RbKPuO4 (space group Cmcm) was studied in r2SCAN+U, where its site moments (Pu) equals 1.86 μB.
C₁₂H₃₂O₂₂Yb₂ (space group #2) was studied in r2SCAN+rVV10, where its site moments (Yb) equals 0.95 μB.